{"compound": "triclinic TaCd8Hg7Se8S8", "space_group": "P1", "method": "r2SCAN+rVV10", "E_f [eV/atom]": -0.46}